DFT results

Formula, Space group, Case, Method, Remark, Result
MgSc2SiO6, P-6m2, -, DFT (PBE), -, directionally averaged hole effective mass (harmonic mean) 1.809 m_0; VRH shear modulus G 47.88 GPa; Young's modulus E in the Hill approximation 130.4 GPa; elastic stiffness coefficient c11 217.8 GPa; elastic stiffness coefficient c12 179.0 GPa
BaSc2ZrO6, P4/mmm, -, rigid-ion Morse (force field), without LO-TO splitting, top zone-centre optical mode 977 cm⁻¹
rhombohedral InBNAs, #160, -, DFT (PBE), -, heat of formation -0.06 eV per atom
MgCd3Se2Te2, P3m1, -, PET-OMat-S (machine-learned potential), -, lowest Γ-point phonon frequency excluding acoustic modes (imaginary reported as negative) 15.85 cm⁻¹
trigonal CdMn₂Te₃, #164, -, DFT (PBE), -, magnetic moment 0.00 μB per atom
alpha-Sc, -, at p = 3 GPa, DFT (PBE), -, in-plane ρ0 × λ (⊥ c) 13.53 10⁻¹⁶ Ω m²; ρλ figure of merit for c-axis transport 5.016 10⁻¹⁶ Ω m²
Ga2Al3NP4, Cm, -, DFT (PBEsol), -, volume 17.9 Å^3/atom
NbSn₃S₈, -, "2D sheet, biaxial in-plane strain ε = +1%", DFT (PBE), -, mean distance to the closest neighbouring atom 2.548 Å; thickness between the outermost atoms 2.945 Å; distance from niobium to the closest atom in its first coordination shell 2.505 Å; d_max from Nb to its first coordination shell 2.505 Å
Sn4ZnSe5, I4/mmm, at 3 GPa, DFT (PBEsol), -, volume 23.8 Å^3/atom
orthorhombic PAsO₄, #62, -, rev-vdW-DF2, -, directionally averaged hole effective mass (harmonic mean) 3.003 m_0
Mo2SSe2Te, P3m1, -0.75% biaxial strain in the (0001) plane, GW (G₀W₀@PBE), doubtful, computed electronic band gap 0.74 eV
tetragonal Co₃NiSi₈, #139, +1% biaxial strain parallel to (001), DFT (PBE), -, DOS within ~0.4 eV of EF 0.277 states/eV per atom; E(ε) − E(0) 1.679 meV/atom; average in-plane stress (tensile positive) 2.120 GPa
orthorhombic PbTiO₂S, #25, -, rev-vdW-DF2, -, heat of formation -1.95 eV per atom
orthorhombic Si₂ZrO₆, #71, -, DFT (r2SCAN), -, heat of formation -2.41 eV per atom
hexagonal CdIn₂SnO₆, #187, -, DFT (PBEsol), doubtful: it includes the strain energy of another functional's geometry, heat of formation -1.35 eV per atom
rhombohedral BaMgSe₂, #166, -, DFT (PBEsol), -, computed electronic band gap 1.59 eV
HfWSe2Te2, -, sheet, DFT (PBEsol), -, DOS within ~0.2 eV of EF 0.589 states/eV per atom
WPH, P-6m2, on the lattice of WPF, DFT (PBEsol), -, DOS within ~0.2 eV of EF 0.609 states/eV per atom
trigonal LiSbO₂, #156, at p = 4 GPa, PBE+D3(BJ), doubtful, lattice parameter c 4.446 Å; distance from antimony to the closest atom in its first coordination shell 2.013 Å; d_max from Sb to its first coordination shell 2.013 Å
orthorhombic SrPbAsI, #25, at p = 0.5 GPa, DFT-LDA, -, volume 41.8 Å^3/atom
rhombohedral Mn₂CoCuSb₂, #160, -, PET-OMat-S (machine-learned potential), without LO-TO splitting, top zone-centre optical mode 235 cm⁻¹
WN2, P63/mmc, -, DFT (PBE), -, heat of formation -0.28 eV per atom
rhombohedral PbVGe₂, #160, -, DFT (PBE), not the ground state, heat of formation 0.33 eV per atom
tetragonal PdAgCu₂, #123, +0.75% biaxial strain parallel to (001), DFT (PBEsol), -, strain component in the direction normal to (001) -1.260 %